Calculated properties

- Ge3≡Ge• center near the Ge(001)/nitrided GeO2 interface, 0.9 Å into the Ge from interface 1, total charge 0, reaction: Ge• + H2 → Ge-H + H: r2SCAN+rVV10 (remark: one path at one site in one model; an end point may not be fully relaxed; not checked against measurements) reaction energy from separated reactants to separated products 1.60 eV
- near-interface Si dangling bond with three C back-bonds at SiO2/4H-SiC(11-20), 0.8 Å into the 4H-SiC from interface 2, total charge 0, reaction: Si• + H2 → Si-H + H: RPBE (remark: one path at one site in one model; the same calculation in HSE06 missed its lab check) reaction energy from separated reactants to separated products 1.16 eV